Calculated properties

Q: What does r²SCAN+D3(BJ) give for the (11-20) surface of lithium gallium selenide [R3m, rhombohedral] (12.2 Å film) (remark: doubtful: it includes the strain energy of another functional's geometry)?
A: The surface energy is 0.36 J/m².

Task: estimate the PET-OMat-S (machine-learned potential) result for the (0 0 1) surface of B27 titanium monosilicide (7.5 Å film).
Answer: surface energy 2.32 J/m²

Task: estimate the PBE+D3 result for the (1 1 0) surface of ordered Ge0.5Si0.5O2 [C222_1, orthorhombic] (5.1 Å film) (remark: doubtful: it includes the strain energy of another functional's geometry).
Answer: surface energy 0.64 J/m²

Task: estimate the GGA-PBEsol result for the (1 0 0) surface of AlFeMo [I4mm, tetragonal] (5.7 Å film) (remark: doubtful).
Answer: surface energy 3.04 J/m²

Q: What does GGA-PBE give for the (11-20) surface of Sn2CuLi [P-3m1, trigonal] (6.4 Å film)?
A: The surface energy is 0.66 J/m².

Task: estimate the GGA-PBEsol result for the (1 0 0) surface of MgLi2 [Cmcm, orthorhombic] (9.8 Å film) (remark: doubtful: it includes the strain energy of another functional's geometry).
Answer: surface energy 0.63 J/m²

Q: What does GGA-PBE give for the (0 0 1) surface of rock salt scandium nitride (18.1 Å film)?
A: The surface energy is 1.18 J/m².

Task: estimate the SevenNet-l3i5 (machine-learned potential) result for the (1 0 0) surface of bismuth indate [Pnma, orthorhombic] (6.1 Å film).
Answer: surface energy 0.59 J/m²